At the LDA level, B2 NiAl (space group Pm-3m) shows a DOS near EF (about ±0.4 eV) of 0.406 states/eV per atom.